Computed values

1. Mg2In2La2PtLi [#1]: HSEsol (remark: doubtful: it includes the strain energy of another functional's geometry) enthalpy of mixing ΔH_mix from the Amm2 end members Mg4La2PtLi and In4La2PtLi -50.67 meV per atom
2. Mg3InLa2PtLi [#8]: MACE-MPA-0 (machine-learned potential) (remark: doubtful: the cell and its end members may not have kept one structure) enthalpy of mixing ΔH_mix from the Amm2 end members Mg4La2PtLi and In4La2PtLi -11.43 meV per atom